crystal, symmetry, case, theory, remark, magnetic moment [μB/atom], measured
MoFe2InN, "P4/mmm, No. 123", -, r²SCAN+rVV10, -, 0.82, -
GdGa3O6, "R3, No. 146", uniaxial strain ∥ [0001]: +2.4%, HSE06, -, 0.70, -
Ti3Cu4, "I4/mmm, No. 139", "+2% biaxial strain parallel to (001), zero out-of-plane strain", PBEsol, -, 0.04, -
BaMnSO, P21/m, -, AM05, -, 0.00, -
FeGa, "Cmcm, No. 63", -, HSE12, not the ground state, 1.38, -
Ti2Rh2CoNi3, "Fmmm, No. 69", -, r²SCAN+rVV10, -, 0.29, -
Cu4Co4Pt2MnNi, I4/mmm, -, r2SCAN, -, 1.08, -
Ag2AuCoO4, "Pm, No. 6", same cell size and shape as Na2AuCoO4, r2SCAN, -, 0.00, -
Fe2Co, "I4/mmm, No. 139", 16 GPa, LDA, -, 2.22, -
Ni2GeO4, Fd-3m, -1% biaxial strain in the (001) plane, PBEsol0, -, 0.57, -
LaPdMnGe2, "I-4m2, No. 119", -, r2SCAN, -, 0.83, -
SrRuNiO6, "P312, No. 149", -, SCAN+rVV10, -, 0.22, -
Li3RhO4, Cmmm, +2% biaxial strain in the (010) plane, r²SCAN+D3(BJ), -, 0.00, -
CoNi3Al2, "P2/m, No. 10", -, PBEsol, -, 0.27, -
B2 CoFe, -, "+2.4% biaxial strain parallel to (110), zero out-of-plane strain", HISS, -, 2.50, "unstrained CoFe (CsCl type (B2), Pm-3m): saturation moment per atom 2.35 μB (atomically ordered)"
V2Co3Al, "P4/mmm, No. 123", -, r²SCAN+rVV10, -, 0.69, -